Task: estimate the HSE06 result for rhombohedral Ta-Pt-Ga compound Ta₂PtGa₃ (R-3m, #166) (on the lattice of Ta2PtCu3).
Answer: calculated band-gap energy 0.00 eV

Task: estimate the rVV10 result for monoclinic SnSTe (C2/m, #12) (+1.6% biaxial strain in the (100) plane).
Answer: calculated band-gap energy 0.00 eV

Q: What does PBEsol give for orthorhombic Rb₂Na₂MgZn₃As₄ (Fmm2, #42)?
A: The calculated band-gap energy is 0.24 eV.

Q: What does PBEsol give for tetragonal Co-Pt-Cu compound CoPtCu (P4/nmm, #129)?
A: The calculated band-gap energy is 0.00 eV.

Q: What does HSE06 give for tetragonal silver indium bromide AgInBr₄ (I-4, #82) (at 3 GPa)?
A: The calculated band-gap energy is 3.23 eV.

Task: estimate the PBE0 result for tetragonal strontium silver sulfide SrAg₂S₂ (I4/mmm, #139).
Answer: calculated band-gap energy 2.30 eV

Q: What does GW (G₀W₀@PBEsol) give for monoclinic C₂Br₄S₂ (P2₁/c, #14)?
A: The calculated band-gap energy is 3.97 eV.

Q: What does PBEsol give for orthorhombic Cd₂Hg₃S₃Se₂ (Imm2, #44) (+2.4% biaxial strain in the (001) plane)?
A: The calculated band-gap energy is 0.00 eV.

Q: What does HSE12s give for hexagonal Y₂CSe (P6₃/mmc, #194)?
A: The calculated band-gap energy is 0.50 eV.

Task: estimate the HSEsol result for tetragonal Zn-Ag compound ZnAg (P4/nmm, #129).
Answer: calculated band-gap energy 0.00 eV
Measurements on ZnAg (phase not stated) find a band gap of 0 eV (metallic, no gap).

Task: estimate the HSE06 result for zinc blende BeTe (+1% biaxial strain in the (111) plane).
Answer: calculated band-gap energy 2.68 eV
In the lab, unstrained BeTe (zinc blende, F-43m) shows a band gap of 2.8 eV (300 K, indirect, optical reflection).

Q: What does B3LYP+SOC give for thortveitite-type Sc2Ge2O7 (C2/m)?
A: The calculated band-gap energy is 6.64 eV.